DFT results

crystal	system	theory	remark	oxygen K-edge XAS onset (0.25 Mb cross-section threshold) [eV]	centre of gravity of the oxygen K-edge X-ray absorption spectrum over 528–548 eV [eV]	1st peak energy in O K-XANES (of 4 peaks) [eV]	O K-edge NEXAFS peak energy (2nd peak out of 4) [eV]	O K-edge XAS peak energy E_peak (3rd of 4) [eV]	photon energy of the 4th of 4 absorption maxima at the oxygen K edge [eV]
InGaZnO4 (amorphous, low density, 5.53 g/cm³)	O atom (neighbours Zn at 2.04 Å (which has 5 O), Zn at 2.06 Å (4 O), In at 2.07 Å (5 O), In at 2.10 Å (5 O)), pristine, quenched model 3, 1 eV broadening, energies calibrated against the measured ZnO peak	r2SCAN with a full core hole	such values missed their lab check; a learned potential made the glass	531.75	538.30	533.4	535.1	537.2	544.9